r²SCAN predicts that the recoil ejection of O from the surface of rearranged form of bare monoclinic HfO2(001) (kick 25° from the outward normal at a random open azimuth to the O atom, which has 2 O-Hf bonds to the surface and is outermost, 1.06 nm² cell at 0 K) has a mean length of its O-Hf bonds to the surface (before the kick) of 1.94 Å, an initial Bader charge of the O recoil atom of -1.20 e and a mean Bader charge ⟨q_Hf⟩ of its bonding partners before the recoil of 2.55 e.